r²SCAN predicts that Cd_Au in intermetallic Ca4AuAg2In (R-3m) (1-in-4 replacement) has a D(E) averaged from about 0.4 eV below to about 0.4 eV above E_F of 0.549 states/eV per atom.
r2SCAN+SOC gives intermetallic Mg2WPd9 (P4/mmm) a D(E) averaged from about 0.4 eV below to about 0.4 eV above E_F of 0.622 states/eV per atom.
HSE predicts that La_Ca in strontium calcium gallium silicide SrCaGaSi (Amm2) (1-in-7 replacement) has a D(E) averaged from about 0.4 eV below to about 0.4 eV above E_F of 0.297 states/eV per atom.
LDA predicts that the zirconium gallium nitride Zr2GaN (R3m) has a D(E) averaged from about 0.4 eV below to about 0.4 eV above E_F of 0.388 states/eV per atom.
r²SCAN predicts that the iron tungsten boride Fe3WB4 (Pc) has a D(E) averaged from about 0.4 eV below to about 0.4 eV above E_F of 0.457 states/eV per atom, a spin polarization P close to the Fermi level of -22.16 %, a highest spin moment of any atom of 2.252 μ_B and a ΔE_mix vs. I41/amd WB and I41/amd FeB of 59.79 meV per atom.
optB88-vdW gives the niobium sulfide NbS (P3m1) a D(E) averaged from about 0.4 eV below to about 0.4 eV above E_F of 0.564 states/eV per atom.
r2SCAN+rVV10 predicts that Zr_Ti in intermetallic TiRhCo4 (F-43m) (1-in-4 replacement) (remark: doubtful) has a D(E) averaged from about 0.4 eV below to about 0.4 eV above E_F of 0.945 states/eV per atom, a spin polarization P close to the Fermi level of -56.76 %, a net spin magnetization integrated over the cell of 27.32 μ_B and a highest spin moment of any atom of 1.866 μ_B.
HSEsol gives the rhodium palladium antimonide Rh2PdSb (I4/mmm) a D(E) averaged from about 0.4 eV below to about 0.4 eV above E_F of 0.640 states/eV per atom.
r2SCAN+rVV10 gives ordered W0.5Mo0.5Ni (P4/mmm) a D(E) averaged from about 0.4 eV below to about 0.4 eV above E_F of 0.912 states/eV per atom.
GGA-PBEsol predicts that Hf substituting for U in UMoB4 (Cmmm) (1 in 4) has a D(E) averaged from about 0.4 eV below to about 0.4 eV above E_F of 0.690 states/eV per atom and a highest spin moment of any atom of 0.000 μ_B.
r²SCAN predicts that neutral V_Sb (4-fold site) in lanthanum palladium silver antimonide La2Pd4AgSb3 (P-4m2) (30-site supercell) has a D(E) averaged from about 0.4 eV below to about 0.4 eV above E_F of 0.496 states/eV per atom.
vdW-DF2 predicts that Te substituting for Se in AgCu8Se6 (R-3) (1 in 12) has a D(E) averaged from about 0.4 eV below to about 0.4 eV above E_F of 0.536 states/eV per atom.
r2SCAN+rVV10 gives P substituting for Te in PdTe2 (P-3m1) (1 in 18) a D(E) averaged from about 0.4 eV below to about 0.4 eV above E_F of 0.420 states/eV per atom.
GGA-PBEsol gives neutral O_i in intermetallic SrAl (Cmcm) (32-site supercell) a D(E) averaged from about 0.4 eV below to about 0.4 eV above E_F of 0.685 states/eV per atom.
r²SCAN predicts that As substituting for Sb in La2Au4Ga3Sb (P-4m2) (1 in 4) has a D(E) averaged from about 0.4 eV below to about 0.4 eV above E_F of 0.467 states/eV per atom.
r2SCAN+SOC gives intermetallic Ca2Pt4Zn3Ga (P-4m2) a D(E) averaged from about 0.4 eV below to about 0.4 eV above E_F of 0.317 states/eV per atom.